hybrid DFT (HSE06) run on 4H-silicon carbide, B incorporated on the C sublattice neighboring F incorporated on the C sublattice, in its lowest form at each charge (remark: not checked against measurements) finished: ΔE^f (q = +2, EF = Ev, hydrostatic, ΔV/V0 = -1.5%) = 200 meV, ΔE^f (q = +2, EF = Ev, hydrostatic, ΔV/V0 = +1.5%) = -202 meV, E_form(ε_biax = -2%) − E_form(ε_biax = 0), (001) plane, q = +2, EF = EV = 690 meV, E_form(ε_biax = +2%) − E_form(ε_biax = 0), (001) plane, q = +2, EF = EV = -416 meV, formation energy at -1% strain under [100] uniaxial stress relative to the unstrained crystal, charge state +2, energetically most favourable orientation, Fermi level at the valence band maximum = 231 meV, formation energy at +1% strain under [100] uniaxial stress relative to the unstrained crystal, charge state +2, energetically most favourable orientation, Fermi level at the valence band maximum = -52 meV
hybrid DFT (HSE06) run on monoclinic HfO2 (space group P21/c), P on Hf's site, in its lowest form at each charge (remark: not checked against measurements) finished: ΔE^f (q = -1, EF = Ev, hydrostatic, ΔV/V0 = -1.5%) = 125 meV, ΔE^f (q = -1, EF = Ev, hydrostatic, ΔV/V0 = +1.5%) = -102 meV, E_form(ε_biax = -2%) − E_form(ε_biax = 0), (001) plane, q = -1, EF = EV = 123 meV, E_form(ε_biax = +2%) − E_form(ε_biax = 0), (001) plane, q = -1, EF = EV = -192 meV, formation energy relative to the unstrained crystal at -1% strain under [100] uniaxial stress, charge -1, Fermi energy at the valence band edge = 108 meV, formation energy relative to the unstrained crystal at +1% strain under [100] uniaxial stress, charge -1, Fermi energy at the valence band edge = -109 meV